DFT results

Calculations on a neutral As vacancy in SrAl2As2 (P63/mmc) (40-atom cell, from the pure elements) with hybrid DFT (HSE06) (remark: doubtful: it includes the strain energy of another functional's geometry) yield a formation energy of 3.81 eV.